- MnPd10 in C2/m: GGA-PBEsol (remark: without LO-TO splitting) highest zone-center phonon 214 cm⁻¹
- Mn3Fe6CoNi5 in Cm: GGA-PBEsol (remark: doubtful) formation energy 0.01 eV per atom
- rhombohedral Sb2Te3 in R-3m, Cr substituting for Sb, 1 in 14: PBEsol+SOC net spin moment of the cell 2.995 μB, largest spin moment on one atom 3.021 μB, largest orbital moment on one atom, in size 0.032 μB
- LuGe2TaO8 in I-4, N substituting for O (site 2 of 2), 1 in 16: r²SCAN substitution energy 4.65 eV
- V5Ga3 in No. 119: rMS-RPBEl density of states within about 0.4 eV of the Fermi level 0.691 states/eV per atom
- TaV5C6 in No. 12: MS1 density of states within about 0.4 eV of the Fermi level 0.521 states/eV per atom
- beta-Nb2C in No. 162: HISS density of states within about 0.4 eV of the Fermi level 0.313 states/eV per atom
- HgZnSe2 in Pna21: HLE16 hole mass (harmonic mean over directions) 0.326 m_e
- La9ScSn2 in P4/mmm, neutral H interstitial, 24-atom cell: GGA-PBEsol density of states within about 0.4 eV of the Fermi level 1.216 states/eV per atom
- Cr3Co5 in No. 65: SCAN+rVV10 (remark: doubtful: it includes the strain energy of another functional's geometry) formation energy 0.22 eV per atom
- YInZnS3 in No. 63: r²SCAN lattice constant a 3.947 Å, lattice constant b 14.13 Å, lattice constant c 10.55 Å
- Ti5Pd3 in P4/mmm, neutral Pd vacancy (site 2 of 2), 32-atom cell, Ti-rich: MS1 (remark: doubtful: it includes the strain energy of another functional's geometry) formation energy 1.31 eV